compound	case	theory	remark	result
(2×1)-reconstructed Si(100) surface with each dimer atom capped by a single H	etch step (*Si)2(*SiH)Si(NH2) + HF(g) → (*Si)2SiF(NH2) + *SiH2 (HF breaking the Si-Si dimer bond), periodic slab with a lateral area of 1.18 nm²	r2SCAN+rVV10	-	ZPE correction to E_a (adsorbed state → TS) -0.18 eV; zero-point energy difference, transition state minus isolated reactants -0.07 eV; ZPE correction to the reactant adsorption energy 0.11 eV; zero-point term in the energy of reaction, referenced to the separated reactants 0.05 eV
H-terminated Si(001)-(2×1)	reaction PH3(g) + H* → PH2* + H2(g) (exchange with a surface group; the two bonds swap partners) at a surface Ge atom next to Si, 2.36 nm² slab cell	r2SCAN+rVV10	-	zero-point vibrational energy (ZPVE) correction to the barrier height, measured from the adsorbed state -0.09 eV; zero-point vibrational contribution to the energy of the activated complex, relative to the separated reactants -0.04 eV; zero-point energy correction to the adsorption energy before reaction 0.05 eV; zero-point correction to ΔE_rxn, from the separated reactants to the separated products -0.10 eV
amorphous SiO2 with 4.1 OH per nm²	reaction O-H* + (O)2Si(OEt)2* → (O)3Si(OEt)* + EtOH (later ligand exchange; following O-H* + Si(OEt)4 → O-Si(OEt)3* + EtOH and then O-H* + O-Si(OEt)3* → (O)2Si(OEt)2* + EtOH; the grafted Si is bonded to two O of the surface), 1.45 nm² cell	r2SCAN+rVV10	one patch of a glass that a learned potential made	zero-point energy correction to the activation energy -0.04 eV